Q: What does DFT-PBEsol give for ordered Sc0.8In0.2N in I4/m?
A: The formation energy is -1.6 eV/atom.

In experiments on Al3Ti (DO22, I4/mmm), the formation enthalpy is -146.4 kJ/mol (298 K).
Q: What does PET-OMat-S (machine-learned potential) give for Al3Ti in Pmm2?
A: The formation energy is -0.2 eV/atom.

Q: What does DFT-PBE give for an atomically thin sheet of ordered ZrSe1.5S0.5 (remark: doubtful: it includes the strain energy of another functional's geometry)?
A: The formation energy is -1.4 eV/atom.

Task: estimate the PBE+D3(BJ) result for Mo4S3Se3Te2 in Pm.
Answer: formation energy -0.7 eV/atom

Task: estimate the DFT-PBEsol result for Al2InAs3 in P3m1.
Answer: formation energy -0.3 eV/atom

Task: estimate the rSCAN result for TiOSe in F-43m.
Answer: formation energy -1.2 eV/atom

Task: estimate the DFT (r2SCAN) result for Ni5Ge2Si3 in P4/mmm.
Answer: formation energy -0.1 eV/atom

Q: What does MACE-MPA-0 (machine-learned potential) give for InCsClBr in P4mm?
A: The formation energy is -1.4 eV/atom.

Task: estimate the DFT (LDA) result for ZnSnO2 in R3m (remark: doubtful: it includes the strain energy of another functional's geometry).
Answer: formation energy -1.4 eV/atom

Task: estimate the PET-OMat-S+D3(BJ) (machine-learned potential) result for Sr3SbCl3 in Pm-3m.
Answer: formation energy -2.1 eV/atom

Task: estimate the DFT-PBE result for Pt2HgSe3 in P-3m1.
Answer: formation energy -0.4 eV/atom

Q: What does PET-OMat-S (machine-learned potential) give for CoTiGe in P-62m?
A: The formation energy is -0.6 eV/atom.

Q: What does SevenNet-0 (machine-learned potential) give for OsZrCa3O7 in I4mm?
A: The formation energy is -2.4 eV/atom.

In the lab, SnO (P4/nmm) shows a formation enthalpy of -285.8 kJ/mol (298 K).
Task: estimate the DFT (LDA) result for alpha-SnO in P4/nmm.
Answer: formation energy -1.5 eV/atom

Q: What does AM05 give for Pb2Ge2Se3Te3 in Cm (remark: doubtful: it includes the strain energy of another functional's geometry)?
A: The formation energy is -0.1 eV/atom.

Task: estimate the DFT-PBE result for BeSiAs2 in P-6m2 (remark: doubtful: it includes the strain energy of another functional's geometry).
Answer: formation energy 0.5 eV/atom